At the transition-state theory on ωB97M-V//r²SCAN+rVV10 level, the reaction O-H* + AsH3 → O-AsH2* + H2 on OH-terminated amorphous Al2O3 (7.2 OH nm⁻²) (1.11 nm² cell, gas at 10 Pa) (remark: not checked against measurements; a product has no bond to the surface, and might desorb; includes a surface proton's move; one patch of a glass that a learned potential made; the slab has a lower form) shows a log10(k_des/s⁻¹) of the gaseous product at 250 °C of 12.9.

At the scalar-relativistic PBE0 level, an isolated system of one neutral titanium atom and one neutral arsenic atom (lowest electronic state found, head-on collision, by centre-of-mass energy) (remark: not checked against measurements) shows a turning-point distance for a collision energy of 1000 eV of 0.535 Å and a turning-point distance for a collision energy of 3000 eV of 0.3733 Å.

At the r²SCAN+rVV10 level, an S atom (bonded to 2 Si of the surface) of adsorbed atomic S on Si(100)-(2×1):H,OH with one of each on every dimer and all OH along the same edge of the row (coverage 0.85 per nm²) (remark: a bond of the surface opens) shows a closest S–Si contact distance to the surface of 2.16 Å, a max. S-Si bond length (adsorbate-substrate) of 2.17 Å and a vertical offset Δz from the highest non-H atom of the pre-adsorption surface of -0.1 Å.

At the CCSD(T)//ωB97X-D3(BJ) level, the gas-phase ion-pair dissociation e⁻ + MnO2Cl → MnO2⁺ + Cl⁻ + e⁻ (remark: not checked against measurements; some of this molecule's thresholds have a large triples correction; a ground state's spin is unsure; spin-contaminated) shows a thermodynamic threshold energy at 0 K of 9.93 eV.

At the rev-vdW-DF2//r²SCAN+rVV10 level, the reaction C2H5* → H* + C2H4(g) (β-hydride elimination; the group's β H atom goes to a surface Ge atom that is two bonds from its site) at the two atoms of one dimer (Ge-C2H5 and Ge-H) on otherwise clean Si(001)-2×1, with its top layer of Ge (2.36 nm² cell) (remark: not checked against measurements; a spin crossing wasn't calculated; a state with two lone dangling bonds may have a lower, spin-polarized form) shows an energy barrier of 1.69 eV and a reverse reaction barrier relative to the adsorbed product state of 0.41 eV.

At the harmonic transition-state theory on r²SCAN+rVV10//rev-vdW-DF2 level, the reaction CH3C(CH2)NC* + O* → CH3C(CH)NC* + OH* on the Ni(111) surface (remark: the same calculation in rev-vdW-DF2 missed its lab check on barriers) shows a log₁₀(k1/s⁻¹), forward step, per site with θ = 1 for each adsorbed reactant, T = 200 °C of 3.0, a log₁₀(k1/s⁻¹), forward step, per site with θ = 1 for each adsorbed reactant, T = 300 °C of 5.0, a log₁₀(k1/s⁻¹), forward step, per site with θ = 1 for each adsorbed reactant, T = 400 °C of 6.3 and a log10 of the backward rate constant in site⁻¹ s⁻¹ at 300 °C and unit coverages of 2.9.

According to LAK on r²SCAN geometries, an In atom (bonded to 5 O; 3.87 Å from the defect) at an O vacancy (charge 0; the missing O was bonded to 2 In and 1 Ga; nearest metals In at 1.5 Å, In at 2.0 Å, Ga at 2.9 Å, Ga at 3.2 Å and In at 3.2 Å) in underdense amorphous InGaZnO4 of density 5.53 g/cm³ (remark: such values missed their lab check, which had only other elements; a learned potential made the glass) has a QCC C_Q for In-115 of -226 MHz.

According to r²SCAN+rVV10, Zr atom adsorbed on the surface of a freestanding 1T-ZrS2 monolayer (remark: such values missed their lab check) has a (0/−) CTL above the VBM of 1.41 eV, a (0/−) CTL below the CBM of 0.12 eV, a vacuum-referenced (0/-1) charge transition level of -5.39 eV, a (−/2−) CTL above the VBM of 1.75 eV, a (−/2−) CTL below the CBM of -0.21 eV and a vacuum-referenced (-1/-2) charge transition level of -5.05 eV.

According to optB88-vdW//rev-vdW-DF2, the elementary step cyclo[CH2CHCHCHCHCHCHCH]* → cyclo[CHCHCHCHCHCHCHCH]* + H* on the Cu(111) surface (remark: the same calculation in rev-vdW-DF2 missed its lab check) has a forward activation barrier from the adsorbed reactant of 0.83 eV.

According to transition-state theory on rev-vdW-DF2//r²SCAN+rVV10, the reaction [C2H4S2]H* + HfCl4 → [C2H4S2]HfCl3* + HCl at a full inhibitor layer of 1,2-ethanedithiol (bound by ethanedithiol + NH2* → C2H5S2* + NH3; 3.4 per nm²) on amorphous Si3N4 with 4.3 NH2 and 4.3 NH per nm² (1.16 nm² cell, gas at 10 Pa) (remark: not checked against measurements; its edge-sharing tetrahedra may be unusually reactive; one patch of a glass that a learned potential made; the reference layer relaxed to a lower form; the slab has a lower form; with estimated vibrations) has a log10 of the net rate per site in s⁻¹ at 150 °C, ignoring competing reactions of -0.6, a log10 of the net rate per site in s⁻¹ at 250 °C, ignoring competing reactions of -0.6 and a log10 of the net rate per site in s⁻¹ at 350 °C, ignoring competing reactions of -0.6.

According to optB88-vdW//r²SCAN+rVV10, the reaction O-H* + MoO2Cl2 → O-MoO2Cl* + HCl on hydroxylated monoclinic ZrO2(-111), with 4.5 bridging OH per nm² (1.33 nm² cell) (remark: not checked against measurements) has a reaction energy before product desorption, relative to the separated reactants of -2.41 eV, an overall energy change of reaction from isolated reactants to isolated products of -1.77 eV and an E_des of the gaseous product of 0.64 eV.

According to r2SCAN meta-GGA, monoclinic HfO2 (P2_1/c, monoclinic) (baddeleyite structure, axes a < b < c, β = 100°, in uniaxial strain normal to (010), lateral lattice held) has a Cauchy stress at 1.2% tensile strain of 5.18 GPa, a Cauchy stress at 3% tensile strain of 12.3 GPa, a Cauchy stress at 6% tensile strain of 21.7 GPa, a Cauchy stress at 7.5% tensile strain of 24.5 GPa, a Cauchy stress at 8.5% tensile strain of 25.1 GPa and a Cauchy stress at 9% tensile strain of 24.9 GPa.

At the r2SCAN meta-GGA level, oxygen vacancy in TiN(001)/m-HfO2(010)/TiN(001) stack with oxygen content raised by 3.7 atoms per nm² (2.0 Å from the electrode's outer plane at interface 1, at a site bonded to 2 Hf + 1 Ti, 9.4×10¹³ per cm²) (remark: one site in one model; only metastable here; includes a wider rearrangement of the stack; not checked against measurements) shows a defect formation energy at the electrode Fermi level, referenced to O2 molecules of 6.06 eV, an electrode scavenging energy for this O, substituting an interior N that is pushed to or towards the interface, negative if favorable of 6.98 eV, an O scavenging energy, site to pre-existing electrode N vacancy (negative if favorable) of 1.71 eV and a ΔE(O: this site → nearer interface), negative if favorable of 3.74 eV.

At the r²SCAN+rVV10//rev-vdW-DF2 level, CH2CN adsorbed on Co/Si-terminated CoSi2(110) (remark: the same calculation in rev-vdW-DF2 missed its lab check) shows an E_f [CH4(g)/NH3(g)/H2(g) reference] of 3.07 eV.

At the rev-vdW-DF2 level, CO adsorbed on Rh(111) with an I precoverage of 4.0 nm⁻² (1.01 nm² cell) shows a minimum adsorbate–surface C–Rh distance of 2.04 Å and a C-O bond length of the adsorbed species of 1.20 Å.

At the ωB97M(2)//PBE0-D3(BJ) level, the gas-phase reaction [CdEt2]2 → 2 CdEt2 (remark: not checked against measurements; the dimer is a loose pair) shows a dissociation enthalpy (T = 298 K) of 29.7 kJ mol⁻¹.

According to rev-vdW-DF2, the reaction iPr-dad* → CH3CH(CH3)NCHCNCH(CH3)CH3* + H* on Si-terminated NiSi2(111) (iPr-dad: 1,4-diisopropyl-1,4-diazabutadiene) (remark: this method missed its lab check) has a forward activation barrier from the adsorbed reactant of 1.18 eV and an ETS − E(gas-phase reactant) of -1.49 eV.

According to PBEsol ΔSCF on r²SCAN+rVV10 geometries, a surface Mo atom (bonded to H and 10 Mo, and to 2 C of the adsorbate; level with the adsorbate-free surface's top heavy atom) beside the adsorbed product of the step Cu(acac)2 → Cu(acac)* + acac* on adsorbate-free Mo (110) facet (coverage 0.89 per nm²) (remark: its lab check passed, but had no case like this; the product may have lower forms) has an EB(Mo 3d5/2) (EF = 0, calibrated to one experimental line) of 227.72 eV and a Mo 3d5/2 binding energy shift relative to the substrate peak of -0.18 eV.

At the r2SCAN meta-GGA level, fluorine trapped by the aluminum vacancy in tetragonal TiAl (P4/mmm, tetragonal) (F next to 4 Ti, including the vacancy's formation, F taken from F2 gas, removed Al referred to the pure element) (remark: not checked against measurements; run without spin, though r2SCAN would give the crystal moments) shows a solution energy E_sol excluding zero-point energy of -1.01 eV and a dissolution energy including zero-point vibrational energy of -0.99 eV.

At the PBE0-D3(BJ)/SMD//B3LYP-D4 with no outer waters level, the aqueous conversion of [Ag(NH3)(H2O)3]⁺ (roughly tetrahedral, singlet) to [Ag(NH3)(H2O)2]⁺ (T-shaped, singlet) (balanced by liquid water) (remark: not checked against measurements) shows a standard Gibbs energy difference (products − reactants) at 25 °C of -10.6 kJ mol⁻¹.

According to r²SCAN on r²SCAN+rVV10 geometries, a surface Ti atom (bonded to 5 N, and to N of the adsorbate; 0.1 Å below the adsorbate-free surface's top heavy atom) beside intact adsorbed BuNH2 on pristine TiN(100) (coverage 0.86 per nm²) has a net Bader charge of the titanium atom in the ground state of 1.87 e and a Bader charge on core-ionised Ti, counting the hole's positive charge of 1.49 e.

At the scalar-relativistic ωB97M-V level, an isolated system of one neutral palladium atom and one neutral osmium atom (lowest electronic state found, relative to the separate atoms) (remark: not checked against measurements) shows a pair potential V(r) at r = 0.4 Å of 7846.7 eV, a pair potential V(r) at r = 0.45 Å of 5426.9 eV, a pair potential V(r) at r = 0.5 Å of 3847.4 eV, a pair potential V(r) at r = 0.6 Å of 2086.3 eV, a pair potential V(r) at r = 0.7 Å of 1195.0 eV and a pair potential V(r) at r = 0.8 Å of 694.9 eV.

According to r²SCAN+rVV10, a substitutional Ti impurity at the Al site in cubic ordered In0.75Al0.25As (P-43m, cubic) (an ordered alloy) has a minimum Ti–As interatomic distance in charge state 0 of 2.53 Å and a distance of the Ti atom from the lattice site, charge 0 of 0.01 Å.

According to RPBE//rev-vdW-DF2, the reaction Al(N(CH3)2)I2* → AlI2* + N(CH3)2* on Al-terminated Al3Ti(110) has a forward activation barrier from the adsorbed reactant of 0.75 eV and an ETS − E(gas-phase reactant) of -0.61 eV.

According to r²SCAN+rVV10, tetrakis(dimethylamido)hafnium adsorbed on a full inhibitor layer of acetic acid (bound by AcOH + OH* → C2H3O2* + H2O; 3.4 per nm²), less one molecule per cell, on OH-terminated amorphous SiO2 (4.1 OH nm⁻²) (1.45 nm² cell) (remark: one patch of a glass that a learned potential made; the slab has a lower form) has a minimum Hf(molecule)–O(inhibitor) distance of 2.36 Å, a precursor Hf height relative to the top of the undisturbed layer (highest heavy atom) of 0.2 Å and a Bader net charge of the adsorbate of 0.07 e.

According to r²SCAN+rVV10, a stack of MoSe2, MoSe2 and WSe2 (bottom to top) in AbA BcB CaC stacking (sites lettered from the bottom, anions in capitals, strained to a common lattice) (remark: not checked against measurements) has a wavefunction weight on layer 2 from the bottom at the conduction band edge Ec of 0.00 % and a wavefunction weight on layer 3 from the bottom at the conduction band edge Ec of 0.00 %.

At the r²SCAN+rVV10 level, a surface O atom (bonded to H and 3 La, and to Hf of the adsorbate; donating an H bond to N; 0.1 Å below the adsorbate-free surface's top heavy atom) beside the adsorbed product of the step O-H* + Hf(NMe2)4 → O-Hf(NMe2)3* + HNMe2 on hydroxyl-terminated hexagonal La2O3(0001) with a surface OH density of 10.0 nm⁻² (coverage 0.83 per nm²) (remark: one of several forms of this termination; the surface is metastable, as it has a lower form; the product may have lower forms) shows a d_O-H of 0.97 Å, a smallest bonded O–La distance of 2.71 Å, a length of the longest oxygen–lanthanum bond of 2.97 Å, a surface–adsorbate O–Hf bond length of 2.41 Å and a H-to-acceptor separation in the H bond donated to nitrogen of 2.32 Å.

According to HISS, ordinary Zn–O bond in the vicinity of the interface of amorphous HfO2 on amorphous InGaZn4O7 (0.2 Å into the amorphous HfO2 from interface 1, total charge 0, reaction: among the atoms of Zn-O + H2O, a step that breaks O-Hf and O-H and forms Ga-O, Zn-O, Zn-O, O-Hf and O-H) (remark: one path at one site in one model; a more direct path may be much lower; an end point may not be fully relaxed; not checked against measurements) has a saddle-point energy relative to the neutral site and H2O at infinite separation of 0.80 eV.

According to r²SCAN-D4//ωB97X-D3(BJ), dissociative electron attachment to gas-phase ReI4 yielding I⁻ and ReI3 (remark: not checked against measurements) has a thermodynamic threshold energy at 0 K of -0.66 eV.

According to ωB97M-V//r²SCAN+rVV10, ZnMe2 adsorbed on hydroxylated β-Ga2O3(010), with 5.8 terminal OH and 5.8 bridging OH per nm² (coverage 0.73 per nm², intact) (remark: not checked against measurements; at best metastable, as a reacted form is lower in r2SCAN+rVV10) has an adsorption energy (negative if bound) of -0.75 eV.

At the LC-ωPBE-D3(BJ)/SMD//B3LYP-D4 with no outer waters level, the aqueous equilibrium [Cr(H2O)6]³⁺ + C2H8N2 ⇌ [Cr(C2H8N2)(H2O)4]³⁺ + 2 H2O (ligand, in any protonation state: ethylenediamine) (remark: the same calculation in ωB97M-V/SMD missed its lab check; the method's mean absolute error on like measurements is 8.8 log units) shows a log stability constant (log₁₀ K) at 25 °C of 21.2.

At the harmonic transition-state theory on RPBE//rev-vdW-DF2 level, *AlFI → *AlF + *I on Al3Ta(110) (Al-terminated) (remark: the saddle has no imaginary mode on a rigid slab) shows a base-10 logarithm of the forward reaction rate constant in s⁻¹ at 200 °C of 7.7, a base-10 logarithm of the forward reaction rate constant in s⁻¹ at 300 °C of 8.7, a base-10 logarithm of the forward reaction rate constant in s⁻¹ at 400 °C of 9.4 and a log10 of the backward rate constant in site⁻¹ s⁻¹ at 300 °C and unit coverages of 10.0.